Computed values

Task: estimate the DFT (r2SCAN) result for Sn substituting for In in Ni₃In (#221) (1 in 8) (remark: doubtful).
Answer: substitution energy -0.4 eV

Task: estimate the r²SCAN+rVV10 result for a sheet of Ge2Sb4STe7 (Pm) (2 layers).
Answer: cleavage energy 0.4 J/m2

Task: estimate the hybrid DFT (HSE06) result for Ba₄SiBr₄ (#2).
Answer: lattice constant a 4.833 Å, lattice constant b 8.490 Å, lattice constant c 10.62 Å, density 3.742 g/cm³, mean distance to the nearest neighbour 3.266 Å and mean distance from Si to its 6 nearest neighbours 3.237 Å

Task: estimate the DFT (PBEsol) result for Li substituting for Pd in ErPdCu4 (F-43m) (1 in 4) (remark: doubtful: the cells may be in different spin or electronic states, so their differences needn't come from the stated change).
Answer: substitution energy 0.2 eV